Computed values

We ran LDA on Na2PbSnCl6 in R3, rhombohedral and found that its formation enthalpy is -1.52 eV atom⁻¹.
When AgCu2SbO4 in I-42m, tetragonal is calculated with PBEsol (remark: doubtful), the formation enthalpy is -0.57 eV atom⁻¹.
When Sr2La2Ag2Se3S3 in Cm, monoclinic is calculated with PBEsol, the formation enthalpy is -1.58 eV atom⁻¹.
We ran r2SCAN on Rb2KNaAu4Se2S2 in Imm2 and found that its formation enthalpy is -0.82 eV atom⁻¹.
When V3Zn in Pm-3n, cubic is calculated with PBEsol, the formation enthalpy is 0.02 eV atom⁻¹.
We ran r2SCAN+D3(BJ)-ATM on Sr4B2O6BrCl in P3m1, trigonal and found that its formation enthalpy is -3.07 eV atom⁻¹.
We ran BEEF-vdW on ScPtAl in P-62m, hexagonal and found that its formation enthalpy is -1.07 eV atom⁻¹.
When HfPt2S2Se4 in Cm, monoclinic is calculated with rVV10, the formation enthalpy is -0.71 eV atom⁻¹.
We ran r2SCAN+D3(BJ) on MgZnPt2O6 in R3 and found that its formation enthalpy is -1.30 eV atom⁻¹.
We ran AM05 on NbIr3 in P63/mmc, hexagonal (remark: doubtful: it includes the strain energy of another functional's geometry) and found that its formation enthalpy is -0.62 eV atom⁻¹.
We ran r2SCAN on Ba2SeH2 in I4/mmm and found that its formation enthalpy is -1.30 eV atom⁻¹.
When Pt4BP in P4/mmm is calculated with PBEsol, the formation enthalpy is -0.26 eV atom⁻¹.
When CuPd2Al4 in Cmmm is calculated with optB88-vdW, the formation enthalpy is -0.57 eV atom⁻¹.
We ran PET-OMat-S (machine-learned potential) on LaYCd2 in Fm-3m, cubic and found that its formation enthalpy is -0.33 eV atom⁻¹.
We ran HSE06 on Ca4La2AlInO2 in I4/mmm, tetragonal and found that its formation enthalpy is -1.43 eV atom⁻¹.
We ran PET-OMAD-S (machine-learned potential) on Ga2Al2AsP2Sb in Cmm2, orthorhombic and found that its formation enthalpy is -0.32 eV atom⁻¹.
We ran r2SCAN on CdZn4S4Te in R3m, rhombohedral and found that its formation enthalpy is -0.82 eV atom⁻¹.
When CaCdCu4 in F-43m, cubic is calculated with PET-MAD-S 1.6 (machine-learned potential), the formation enthalpy is -0.14 eV atom⁻¹.
When Sc2TeSe in R-3m, rhombohedral is calculated with PBEsol+SOC (remark: doubtful: it includes the strain energy of another functional's geometry), the formation enthalpy is -1.42 eV atom⁻¹.
When CaYAu2Ge2 in P-3m1, trigonal is calculated with r2SCAN, the formation enthalpy is -0.82 eV atom⁻¹.
When InGaAl3Sb5 in Imm2, orthorhombic is calculated with r2SCAN, the formation enthalpy is -0.23 eV atom⁻¹.
When RhPdO2 in R-3m, rhombohedral is calculated with HSE06, the formation enthalpy is -0.77 eV atom⁻¹.
When K2ZnSiTe4 in I-42m, tetragonal is calculated with r2SCAN, the formation enthalpy is -0.74 eV atom⁻¹.
When Ti3Mo5 in P-4m2, tetragonal is calculated with PET-OMAD-S (machine-learned potential), the formation enthalpy is -0.13 eV atom⁻¹.
We ran r2SCAN on GeBiF5 in C2/c and found that its formation enthalpy is -2.33 eV atom⁻¹.
We ran PBEsol on Ga5C3N in P63mc, hexagonal and found that its formation enthalpy is 0.29 eV atom⁻¹.
We ran MS2 on Na2AsH in I4mm, tetragonal and found that its formation enthalpy is -0.37 eV atom⁻¹.
When Ga4TeSe2S in Cm, monoclinic is calculated with HSE06+D3(BJ), the formation enthalpy is -0.61 eV atom⁻¹.
When RuIr3 in Pmmm, orthorhombic is calculated with rSCAN (remark: doubtful: it includes the strain energy of another functional's geometry), the formation enthalpy is -0.03 eV atom⁻¹.
When L21 ScCu2Al is calculated with optB88-vdW, the formation enthalpy is -0.45 eV atom⁻¹.
When BaSrLa2Zn4Si4 in C2/m, monoclinic is calculated with HSE06, the formation enthalpy is -0.57 eV atom⁻¹.
When PbZn3Se3Te in P3m1, trigonal is calculated with r2SCAN+rVV10, the formation enthalpy is -0.60 eV atom⁻¹.